DFT results

Compound, Symmetry, Functional, Remark, Mg2NF–Mg2NH mixing energy (Fd-3m endmembers as reference) [meV atom⁻¹]
Mg4N2HF, "Imma, orthorhombic", r2SCAN, doubtful: the cell and its end members may not have kept one structure, 3.450
Mg8N4H3F, "R-3m, rhombohedral", LC-ωPBE, doubtful: it includes the strain energy of another functional's geometry, 3.032
Mg8N4HF3, R-3m, WC, doubtful: it includes the strain energy of another functional's geometry, 2.572